We ran r2SCAN meta-GGA on LaMg<sub>2</sub>Si<sub>2</sub> [I4/mmm, No. 139] and found that its R at λ = 450 nm is 46 %, its R at λ = 550 nm is 51 %, its R at λ = 633 nm is 50 % and its R at λ = 650 nm is 50 %.

We ran r2SCAN meta-GGA on KLiSn [I4/mmm] and found that its R at λ = 450 nm is 36 %, its R at λ = 550 nm is 27 %, its R at λ = 633 nm is 21 % and its R at λ = 650 nm is 20 %.

When Pd6CuGa2 [P42/mnm] is calculated with r2SCAN meta-GGA, the R at λ = 450 nm is 56 %, the R at λ = 550 nm is 61 %, the R at λ = 633 nm is 62 % and the R at λ = 650 nm is 62 %.

We ran r2SCAN meta-GGA on Y<sub>4</sub>MgAl<sub>3</sub> [P4/mmm, No. 123] and found that its R at λ = 450 nm is 57 %, its R at λ = 550 nm is 59 %, its R at λ = 633 nm is 61 % and its R at λ = 650 nm is 61 %.

We ran r2SCAN meta-GGA on SrCa<sub>2</sub>Zn [P4mm, No. 99] and found that its R at λ = 450 nm is 43 %, its R at λ = 550 nm is 70 %, its R at λ = 633 nm is 76 % and its R at λ = 650 nm is 77 %.

When Ni<sub>2</sub>Zn<sub>3</sub>Si [Fd-3m, No. 227] is calculated with r2SCAN meta-GGA, the R at λ = 450 nm is 58 %, the R at λ = 550 nm is 61 %, the R at λ = 633 nm is 58 % and the R at λ = 650 nm is 58 %.

We ran r2SCAN meta-GGA on TiReSi [P-62m, No. 189] and found that its R at λ = 450 nm is 56 %, its R at λ = 550 nm is 59 %, its R at λ = 633 nm is 57 % and its R at λ = 650 nm is 56 %.

We ran r2SCAN meta-GGA on VIr<sub>4</sub>Ga<sub>3</sub> [I4/mmm, No. 139] and found that its R at λ = 450 nm is 57 %, its R at λ = 550 nm is 62 %, its R at λ = 633 nm is 60 % and its R at λ = 650 nm is 59 %.

We ran r2SCAN meta-GGA on Zr<sub>10</sub>Bi<sub>7</sub> [P-31m, No. 162] and found that its R at λ = 450 nm is 44 %, its R at λ = 550 nm is 48 %, its R at λ = 633 nm is 52 % and its R at λ = 650 nm is 54 %.

We ran r2SCAN meta-GGA on Pd<sub>2</sub>PtAg<sub>5</sub> [Immm, No. 71] and found that its R at λ = 450 nm is 54 %, its R at λ = 550 nm is 56 %, its R at λ = 633 nm is 61 % and its R at λ = 650 nm is 61 %.

When VNi<sub>3</sub>Zn<sub>2</sub> [P4/mmm, No. 123] is calculated with r2SCAN meta-GGA, the R at λ = 450 nm is 55 %, the R at λ = 550 nm is 60 %, the R at λ = 633 nm is 62 % and the R at λ = 650 nm is 61 %.

We ran r2SCAN meta-GGA on CrMnCoSi [F-43m, No. 216] and found that its R at λ = 450 nm is 53 %, its R at λ = 550 nm is 47 %, its R at λ = 633 nm is 44 % and its R at λ = 650 nm is 44 %.

We ran r2SCAN meta-GGA on MgZrNiPt [F-43m] and found that its R at λ = 450 nm is 45 %, its R at λ = 550 nm is 39 %, its R at λ = 633 nm is 44 % and its R at λ = 650 nm is 46 %.

We ran r²SCAN+rVV10 on RbHPo [Amm2] and found that its R at λ = 450 nm is 39 %, its R at λ = 550 nm is 41 %, its R at λ = 633 nm is 40 % and its R at λ = 650 nm is 40 %.

We ran r2SCAN meta-GGA on Pd<sub>8</sub>Zn<sub>2</sub>As [Immm, No. 71] and found that its R at λ = 450 nm is 54 %, its R at λ = 550 nm is 60 %, its R at λ = 633 nm is 62 % and its R at λ = 650 nm is 62 %.

When SrNi<sub>4</sub>Ge<sub>2</sub> [I4/mcm, No. 140] is calculated with r2SCAN meta-GGA, the R at λ = 450 nm is 38 %, the R at λ = 550 nm is 39 %, the R at λ = 633 nm is 51 % and the R at λ = 650 nm is 54 %.

We ran r2SCAN meta-GGA on Mg<sub>2</sub>Hf<sub>4</sub>CN [P-3m1, No. 164] and found that its R at λ = 450 nm is 42 %, its R at λ = 550 nm is 47 %, its R at λ = 633 nm is 55 % and its R at λ = 650 nm is 56 %.

When YNiRuSi<sub>2</sub> [I-4m2, No. 119] is calculated with r2SCAN meta-GGA, the R at λ = 450 nm is 39 %, the R at λ = 550 nm is 48 %, the R at λ = 633 nm is 59 % and the R at λ = 650 nm is 58 %.

When PdAu<sub>6</sub>Zn<sub>2</sub> [C2/m, No. 12] is calculated with r2SCAN meta-GGA, the R at λ = 450 nm is 60 %, the R at λ = 550 nm is 66 %, the R at λ = 633 nm is 68 % and the R at λ = 650 nm is 69 %.

When HfZn<sub>5</sub> [P-62m, No. 189] is calculated with r2SCAN meta-GGA, the R at λ = 450 nm is 52 %, the R at λ = 550 nm is 55 %, the R at λ = 633 nm is 53 % and the R at λ = 650 nm is 52 %.

When La<sub>2</sub>ZrIr<sub>4</sub>Ge<sub>3</sub> [P-4m2, No. 115] is calculated with r2SCAN meta-GGA, the R at λ = 450 nm is 44 %, the R at λ = 550 nm is 42 %, the R at λ = 633 nm is 42 % and the R at λ = 650 nm is 42 %.

We ran r2SCAN meta-GGA on EuAgAs [P6<sub>3</sub>/mmc, No. 194] and found that its R at λ = 450 nm is 50 %, its R at λ = 550 nm is 43 %, its R at λ = 633 nm is 38 % and its R at λ = 650 nm is 37 %.

We ran r²SCAN+rVV10 on Nb<sub>3</sub>S<sub>4</sub> [P-3m1, No. 164] and found that its R at λ = 450 nm is 40 %, its R at λ = 550 nm is 35 %, its R at λ = 633 nm is 38 % and its R at λ = 650 nm is 40 %.

When NiRh<sub>4</sub>ZnGa<sub>2</sub> [P4/mmm, No. 123] is calculated with r2SCAN meta-GGA, the R at λ = 450 nm is 54 %, the R at λ = 550 nm is 57 %, the R at λ = 633 nm is 59 % and the R at λ = 650 nm is 58 %.